Calculated properties

| Compound | Case | Theory | Remark | Result |
|---|---|---|---|---|
| alpha-quartz SiO2 | magnesium-for-silicon substitution, overall spin moment 0 μB when the defect charge is 0, 1 μB when it is -1 | DFT (r2SCAN) | it has rearranged away from the named sites; the spin is unsure; this method missed its lab check | (0/−1) charge transition level above the VBM 0.81 eV; (0/−1) charge transition level below the CBM 5.80 eV |
| yttrium–xenon neutral-atom pair in isolation | lowest electronic state found, unrestricted calculation | scalar-relativistic r²SCAN | - | number of spin-up minus spin-down electrons with the atoms 0.35 Å apart 3; number of spin-up minus spin-down electrons with the atoms 0.4 Å apart 1; number of spin-up minus spin-down electrons with the atoms 0.45 Å apart 1; number of spin-up minus spin-down electrons with the atoms 0.5 Å apart 3; number of spin-up minus spin-down electrons with the atoms 0.6 Å apart 1; number of spin-up minus spin-down electrons with the atoms 0.7 Å apart 1 |